Experiment gives unstrained SiC (4H, P63mc) a hole mass of 1 m_e (density-of-states). We ran GFN1-xTB (tight binding) on 21R-SiC (space group R3m) (-1.6% biaxial strain in the (0001) plane) and found that its hole mass (harmonic mean over directions) is 1.078 m_e.
We ran HSE06@PBE on monoclinic TlNaH2O2 (space group Pm) and found that its calculated band gap is 2.81 eV.
When cubic BaVO3 (space group Pm-3m) is calculated with PW91, the density of states within about 0.2 eV of the Fermi level is 0.375 states/eV per atom, the spin polarisation near the Fermi level is 19.28 % and the largest spin moment on one atom is 0.330 μB.
When L12 Ni3Ge (space group Pm-3m) (at 2 GPa) is calculated with PET-OMAD-S (machine-learned potential) (remark: without LO-TO splitting), the highest zone-center phonon frequency is 298 cm⁻¹.